InTi2N [#194] was studied in MACE-MPA-0 (machine-learned potential), where its enthalpy of formation equals -1.12 eV/atom. CsAgPb2I6 [#123] was studied in LDA (remark: doubtful: it includes the strain energy of another functional's geometry), where its enthalpy of formation equals -0.69 eV/atom. Within r²SCAN, Zr5VN6 [C2/m] (remark: doubtful: it includes the strain energy of another functional's geometry) is found to have an enthalpy of formation of -1.86 eV/atom. Within r²SCAN, KBaI3 [Pnma] is found to have an enthalpy of formation of -2.04 eV/atom. Within PBE, Ti2N2O [#36] (remark: doubtful: it includes the strain energy of another functional's geometry) is found to have an enthalpy of formation of -1.85 eV/atom. Within MACE-MPA-0 (machine-learned potential), PbMgSSe [Pmm2] is found to have an enthalpy of formation of -0.81 eV/atom. Within PET-MAD-S 1.6 (machine-learned potential), Cu2NF [#115] is found to have an enthalpy of formation of -0.23 eV/atom. In2Ga2As3Sb [P3m1] was studied in PBE (remark: doubtful: it includes the strain energy of another functional's geometry), where its enthalpy of formation equals -0.17 eV/atom. Ba3Al2Sn2 [#71] was studied in vdW-DF-C09, where its enthalpy of formation equals -0.65 eV/atom. Within RPBE, RuTiSn [P63/mmc] (remark: doubtful: it includes the strain energy of another functional's geometry) is found to have an enthalpy of formation of -0.29 eV/atom. Within optB88-vdW, NaPdSi2 [#63] is found to have an enthalpy of formation of -0.15 eV/atom. Y3Sc2InN6 [#10] was studied in PET-OMat-S+D3(BJ) (machine-learned potential), where its enthalpy of formation equals -1.61 eV/atom.